DFT results

Na₂LaYSe₄ (space group P2/m) was studied in PBEsol, where its hole effective mass (harmonic mean over directions) equals 0.512 mₑ, its shear modulus (VRH average) equals 23.50 GPa, its E_Hill equals 58.58 GPa, its polycrystalline Poisson's ratio ν (Hill average) equals 0.246 and its longitudinal sound speed in the polycrystalline material equals 3.875 km/s.
Within PBEsol, BeSiSb₂ (space group I4̄2d) (remark: without LO-TO splitting) is found to have a highest-frequency Γ mode without LO–TO splitting of 509 1/cm.